{"formula": "PdSe2", "sg": "Pbca", "case": "Bi substituting for Se, 1 in 16", "xc": "rVV10", "density of electronic states g(E) within roughly 0.4 eV on either side of the Fermi level [states/eV per atom]": 0.568}
{"formula": "In4GaPAs4", "sg": "I-4m2", "xc": "MACE-MPA-0 (machine-learned potential)", "remark": "without LO-TO splitting", "ω_max(Γ) [cm-1]": 305}
{"formula": "MgCdZnO3", "sg": "P3m1", "xc": "MACE-MPA-0 (machine-learned potential)", "modulus of rigidity (Hill average) [GPa]": 58.44, "VRH Young's modulus [GPa]": 154.7, "elastic tensor component C11 [GPa]": 227.4, "elastic tensor component C12 [GPa]": 105.6, "elastic tensor component C13 [GPa]": 96.80, "elastic tensor component C33 [GPa]": 259.8}
{"formula": "WMo3Si8", "sg": "C2/m", "case": "point defect V_{Si}^× (site 2 of 4), pure-element reservoirs, 36-atom supercell", "xc": "DFT (PBEsol)", "formation energy [eV]": 3.22}
{"formula": "WGe2 (001)", "sg": "I4/mmm", "case": "t_film = 12.4 Å", "xc": "DFT (PBEsol)", "remark": "doubtful: it includes the strain energy of another functional's geometry", "E_surf [J/m^2]": 1.82}
{"formula": "GaAl3PSb3", "sg": "Pm", "xc": "GW (G₀W₀@PBE)", "calculated band gap [eV]": 1.01}
{"formula": "NbMoS4", "case": "nanosheet", "xc": "DFT (PBE)", "density of electronic states g(E) within roughly 0.4 eV on either side of the Fermi level [states/eV per atom]": 0.457}
{"formula": "InAlPSb", "sg": "P3m1", "case": "(11-20) surface, 8.5 Å film", "xc": "r²SCAN+D3(BJ)", "valence band maximum below the vacuum level [eV]": 5.07}
{"formula": "Ge7Si", "sg": "P3m1", "case": "point defect Mn_{Si}, 1 in every 4 substituted", "xc": "DFT (PBEsol)", "unit-cell edge length a [angstrom]": 4.001, "c [angstrom]": 13.02, "mean dopant–neighbour distance over the 4 closest atoms [angstrom]": 2.401, "change in average atomic volume [%]": 0.131}
{"formula": "SnGe (11-20)", "sg": "P63/mmc", "case": "t_film = 9.7 Å", "xc": "r²SCAN+SOC", "density of electronic states g(E) within roughly 0.2 eV on either side of the Fermi level [states/eV per atom]": 0.497}
{"formula": "Al2NP", "sg": "P3m1", "case": "neutral Al vacancy (4-fold site), 36-atom cell", "xc": "mBJ", "calculated energy gap between occupied and unoccupied states [eV]": 0.000}
{"formula": "Sc2InAlO6", "sg": "Cm", "xc": "DFT (PBE)", "electron effective mass m* [m_0]": 0.41}